DFT results

Within RPBE//r2SCAN+rVV10, the etch step *RuO3 + *Cl → RuO3Cl(g) (the Ru is an adatom, and takes Cl from the terrace) on Ru(0001) with a terrace Cl coverage of 4.0 nm⁻² (1.01 nm^2 surface supercell) (remark: not checked against measurements; a structure isn't fully relaxed) is found to have a reaction energy (to the adsorbed product in its lowest form found) of 0.80 eV.
Within rev-vdW-DF2, the splitting of adsorbed Al(CH₃CH(CH₂)CH₃)Cl₂ into surface-bound Al(CH₃CH(CH₂)CH₃)Cl and one chlorine adatom on the Al/Sc-terminated (111) face of Al₃Sc (remark: this method puts whole depositions too far uphill) is found to have a reaction energy (each species adsorbed separately) of -0.20 eV.
Within rev-vdW-DF2, BHI* → BI* + H* on Mo(110) (remark: not checked against measurements) is found to have a reaction energy (each species adsorbed separately) of -0.08 eV.
Within r2SCAN+rVV10, the reaction BH* → B* + H* (decomposition of an adsorbed fragment; the group's H moves to a surface Ge atom that is two bonds from its site) bridging the two atoms of one dimer (Ge and Ge) on otherwise adsorbate-free Si(001)-(2×1) capped by one monolayer of Ge (periodic surface cell, 2.36 nm²) (remark: not checked against measurements; other bonds change too) is found to have a reaction energy of 0.11 eV.
Within optB88-vdW//r2SCAN+rVV10, the reaction N-H* + SiMe3(NMe2) → N-SiMe3* + HNMe2 (SiMe3(NMe2) = (dimethylamino)trimethylsilane) on NH/TiN(111) (1 ML, adsorbed at the next-layer N sites) (simulation cell cross-section 0.93 nm²) (remark: not checked against measurements) is found to have a reaction energy (from the separated reactants to the adsorbed products) of -0.91 eV, a reaction energy (from the separated reactants to the separated products) of -0.37 eV and a desorption energy of the gaseous product of 0.54 eV.
SiH₂(ads) → SiH(ads) + H(ads) on Si-terminated RhSi(011) (MnP type, axes b < a < c) was studied in optB88-vdW//rev-vdW-DF2 (remark: not checked against measurements), where its reaction energy (each species adsorbed separately) equals 0.04 eV.
The etch step CHF3(g) → CHF2 (on 1 Si) + F (on 1 Si) (CHF3 breaking its C-F bond) on adsorbate-free Si(100)-p(2×2), buckled dimers (1.18 nm^2 surface supercell) was studied in r2SCAN+rVV10 (remark: not checked against measurements; its electronic state is in doubt), where its reaction energy (from the separated reactants to the product, at the best site found) equals -2.87 eV.
the reaction CH3NH2* → CH2NH2* + H* on Al/Co-terminated CoAl(110) was studied in r2SCAN+rVV10//rev-vdW-DF2 (remark: not checked against measurements; the slab's lower magnetic state isn't used), where its reaction energy (each species adsorbed separately) equals -0.27 eV.
the decomposition of adsorbed PO to O and P adatoms over Ru/Si-terminated RuSi(110) (CsCl prototype) was studied in rev-vdW-DF2 (remark: not checked against measurements), where its reaction energy (each species adsorbed separately) equals -0.06 eV.
Within RPBE//rev-vdW-DF2, Co(CO)₂(NO)(ads) → Co(CO)₂(ads) + NO(ads) on mixed-terminated (Co/Si) CoSi(100) (remark: this method puts whole depositions too far uphill) is found to have a reaction energy (each species adsorbed separately) of -0.14 eV.
Within optB88-vdW//rev-vdW-DF2, the reaction SiH3F* → SiH2F* + H* on Si-terminated IrSi(011) (axes b < a < c) (remark: not checked against measurements) is found to have a reaction energy (each species adsorbed separately) of -1.40 eV.
the reaction step from IrF₅* and AlH₃F* to IrHF₅* and AlH₂F* on the Ir(111) facet was studied in rev-vdW-DF2 (remark: this method puts whole depositions too far uphill; a bond is so stretched that an adsorbate may be little more than its pieces), where its reaction energy (each species adsorbed separately) equals 0.65 eV.
The reaction O-[C8H11O2Si]* + Ru(EtCp)2 → O-Ru(EtCp)* + [C8H11O2Si]EtCp (Ru(EtCp)2 = bis(ethylcyclopentadienyl)ruthenium) at a full inhibitor layer of trimethoxy(phenyl)silane (bound by SiPh(OMe)3 + H* → SiC8H11O2* + CH4O; 2.1 per nm²) on amorphous SiO2 with 4.1 OH per nm² (1.45 nm² cell) was studied in optB88-vdW//r2SCAN+rVV10 (remark: not checked against measurements; one patch of a glass that a learned potential made; the slab has a lower form), where its reaction energy (from the separated reactants to the adsorbed products) equals 1.59 eV.
Within optB88-vdW//rev-vdW-DF2, Rh(C₂H₄)(PF₃)₂(ads) → Rh(PF₃)₂(ads) + C₂H₄(ads) on mixed-terminated (Al/Rh) RhAl(110) (remark: this method puts whole depositions too far uphill) is found to have a reaction energy (each species adsorbed separately) of -0.54 eV.
Within RPBE//rev-vdW-DF2, the splitting of surface-bound BO into adsorbed boron and oxygen atoms on Al/Ni-terminated NiAl(110) (remark: not checked against measurements) is found to have a reaction energy (each species adsorbed separately) of 0.88 eV.
Within r2SCAN+rVV10//rev-vdW-DF2, TiCl₃* decomposition to TiCl₂* + Cl* on the Si termination of C49-TiSi₂(021) in the a < c < b cell setting (remark: this method puts whole depositions too far uphill; the surface itself rearranges) is found to have a reaction energy (each species adsorbed separately) of -0.18 eV.
The reaction MoO2Cl2 → MoO2Cl* + Cl* (dissociative adsorption) on (2×1) oxygen-covered W(110) surface at half-monolayer coverage in threefold sites (periodic surface cell, 1.13 nm²) was studied in r2SCAN+rVV10 (remark: not checked against measurements; other bonds change too), where its reaction energy (from the separated reactants to the product) equals -2.65 eV.
Within RPBE//rev-vdW-DF2, the surface reaction Al(N(CH₃)₂)(C₂H₅)₂(ads) → Al(C₂H₅)₂(ads) + N(CH₃)₂(ads) on the Al termination of Al₃Ti(110) (remark: this method puts whole depositions too far uphill) is found to have a reaction energy (each species adsorbed separately) of -0.15 eV.
the reaction SiClCH3* → SiCH3* + Cl* on Si-terminated ZrSi2(021) (axes c < a < b) was studied in optB88-vdW//rev-vdW-DF2 (remark: not checked against measurements), where its reaction energy (each species adsorbed separately) equals -0.65 eV.
scission of surface-bound CH₂CH into surface-bound CH₂ and CH on Rh(211) was studied in optB88-vdW//rev-vdW-DF2 (remark: not checked against measurements), where its reaction energy (each species adsorbed separately) equals -0.12 eV.
surface decomposition of SiH₂CH₃* to SiHCH₃* + H* on the Si termination of TaSi₂(101̄2) was studied in optB88-vdW//rev-vdW-DF2 (remark: not checked against measurements; the surface itself rearranges), where its reaction energy (each species adsorbed separately) equals -0.42 eV.
Within optB88-vdW//rev-vdW-DF2, scission of surface-bound SiCl(CH₃)₂ into surface-bound SiClCH₃ and CH₃ on Co(0001) (remark: not checked against measurements) is found to have a reaction energy (each species adsorbed separately) of 0.09 eV.
the cyclo[CH(SiCl)CHCHCHCH](a) → cyclo[CH(Si)CHCHCHCH](a) + Cl(a) step on a CoSi₂(111) slab with Si termination was studied in optB88-vdW//rev-vdW-DF2 (remark: not checked against measurements), where its reaction energy (each species adsorbed separately) equals 0.17 eV.
The reaction Ta-N + H2O → Ta-OH + H-N of one molecule with one Ta-N bond in amorphous Ta₃N₅ network (one typical site: 2.09 Å bond, attacked Ta with 5 N neighbors, leaving N with 4 Ta neighbors, angles to the bond 97°, 99° and 148°) was studied in r2SCAN+rVV10 (remark: this method missed its lab check on reaction energies; a learned potential made the glass; other bonds change too; the search is unsure in glasses with a metal; the attacked bond doesn't fully break), where its reaction energy (from the free gas and the empty glass, negative if favourable) equals 0.02 eV.